Calculated properties

[r2SCAN+D3(BJ)] ZrHfSTeSe2 [Pm, No. 6], -2.25% (100) biaxial strain, out-of-plane dimension fixed: density of states within about 0.2 eV of the Fermi level = 0.094 states/eV per atom, energy relative to the unstrained cell = 12.01 meV/atom, mean in-plane stress, positive in tension = -3.206 GPa
[r2SCAN] triclinic NbBiO4, biaxially strained by -1% in the (010) plane: energy relative to the unstrained cell = 1.945 meV/atom, mean in-plane stress, positive in tension = -1.948 GPa
[GW (G₀W₀@HSE06)] Pd2TeSeO6 [Cm, No. 8], -1% axial strain in the [010] direction: calculated band gap = 2.99 eV
[WC] PtNiSr2O6 [P-3m1, No. 164]: mean electron effective mass = 1.24 electron masses